With r2SCAN+rVV10, we obtain for the etch step (*O)3Si(CH3) + Cl(g) → (*O)3Si(CH2•) + HCl(g) (Cl• taking H) on α-cristobalite SiO2(101) with 4.9 single silanols per nm² (1.63 nm² cell) (remark: without the halogen atom's spin-orbit coupling) a zero-point correction to the transition-state energy (relative to the separated reactants) of -0.19 eV, a zero-point correction to the adsorption energy before reaction of -0.09 eV and a zero-point correction to the reaction energy (from the separated reactants to the separated products) of -0.19 eV.

With r2SCAN meta-GGA, we obtain for Zn solute atom in the Σ9 (114)/[1-10] symmetric tilt GB of face-centred cubic Cu (site of lowest segregation energy, one solute atom per 1.08 nm²) a shortest Zn-Cu distance from the solute of 2.55 Å, a Bader charge of the Zn solute of 0.28 e and a Voronoi volume of the Zn solute of 12.9 Å³.

Calculations on gaseous S(O)H (name: hydridooxosulfur) with binary-encounter-Bethe (BEB) theory on G0W0 levels//ωB97X-D3(BJ) (remark: this method missed its lab check) yield a peak total electron-impact ionization cross section of 5.24 Å².

With LAK on r2SCAN geometries, we obtain for an In atom (bonded to 5 O; 3.43 Å from the defect) at interstitial H (charge +1; as a hydroxyl; nearest metals Zn at 2.4 Å, Zn at 2.6 Å, In at 2.7 Å, In at 2.9 Å and In at 2.9 Å) in amorphous indium zinc oxide with an atomic In:Zn ratio of 2:1 (remark: such values missed their lab check, which had only other elements; a learned potential made the glass) a quadrupole coupling C_Q of ¹¹⁵In of 159 MHz.

Calculations on an ordered monolayer of the amine C10H6F17N (R-NH2 → RNH2*, R = 1H,1H,2H,2H-perfluorodecyl) on bare Ni(111) substrate (2.75 molecules per square nanometre, with 1 in the computational cell) with rev-vdW-DF2 (remark: not checked against measurements; uncertain by about 0.2 μB) yield a change in the ferromagnetic slab's spin moment on coating of -0.3 μB per molecule.

Calculations on the reactant complex of the gas-phase protolysis Ta(CH3)3Cl2 + CH3OH → Ta(CH3O)(CH3)2Cl2 + CH4 (singlet) with PW6B95-D3(BJ)//ωB97X-D3(BJ) (remark: not checked against measurements) yield an enthalpy at 298 K relative to the separated reactants of -29.2 kJ/mol.

With RPBE-D3//r2SCAN+rVV10, we obtain for SiMe3(NMe2) adsorbed on hydroxylated α-Al2O3(0001), with 5.1 terminal OH and 5.1 bridging OH per nm² (molecular adsorption, coverage 0.73 nm⁻²) (remark: not checked against measurements; a bond of the surface opens) an adsorption energy (negative if bound) of -0.68 eV.

With r2SCAN meta-GGA, we obtain for an O atom (bonded to 1 In and 3 Zn; 2.90 Å from the defect) at an O vacancy (charge +2; the missing O was bonded to 1 In and 2 Zn; nearest metals Zn at 2.1 Å, Zn at 2.1 Å, In at 2.5 Å, In at 3.4 Å and Zn at 3.5 Å) in amorphous indium zinc oxide with an atomic In:Zn ratio of 1:1 (remark: not checked against measurements; a learned potential made the glass; without the cell's charged background, about 0.2 eV higher per unit of positive charge; with the core hole its sign may differ) an initial-state O 1s binding-energy shift (relative to its element's mean in the defect-free film) of 0.06 eV and an initial-state O 1s binding-energy shift (relative to the same atom without the defect) of 0.39 eV.

Calculations on wurtzite Zn0.67Mg0.33O with Al on 4.17% of the cation sites and compensating vacancies on 2.08% of the cation sites (stress-free, one quasi-random Zn29Mg16Al2O48 cell, uniform polarization reversal through the layered hexagonal structure) with DFT (PBEsol) yield a spontaneous polarization (half the charge switched along c) of 82.0 μC/cm².

With r2SCAN+rVV10, we obtain for the reaction Ge-Se + H2O → Ge-OH + H-Se of one molecule with one Ge-Se bond in vitreous GeSe2 (at one 2.4 Å bond picked for a low product, with the attacked Ge bonded to 4 Se, and the leaving Se to 1 Se and 1 Ge at an angle of 108° to the bond, at the transition state) (remark: a learned potential made the glass; a higher saddle may lie on the way) a Bader charge of the attacked Ge of 1.15 e, a Bader charge of the leaving Se of -0.31 e, a Bader charge of the molecule's O of -1.26 e and a Bader charge of the transferred H of 0.61 e.

Calculations on gaseous SiCl3(acac) (name: (acetylacetonato)trichlorosilane) with binary-encounter-Bethe (BEB) theory on G0W0 levels//ωB97X-D3(BJ) (remark: not checked against measurements) yield a total electron-impact ionization cross section at 12 eV of 0.817 Å², a total electron-impact ionization cross section at 15 eV of 3.77 Å², a total electron-impact ionization cross section at 20 eV of 9.92 Å², a total electron-impact ionization cross section at 30 eV of 18.9 Å², a total electron-impact ionization cross section at 50 eV of 26.5 Å² and a total electron-impact ionization cross section at 70 eV of 28.1 Å².

Calculations on a Zn atom (bonded to 5 O at 1.98 to 2.21 Å) in amorphous indium zinc oxide with an atomic In:Zn ratio of 1:2 (quenched sample no. 6, free of defects) with r2SCAN meta-GGA (remark: such values missed their lab check; a learned potential made the glass) yield a quadrupole coupling C_Q of ⁶⁷Zn of 12.3 MHz and a field-gradient asymmetry η of 0.78.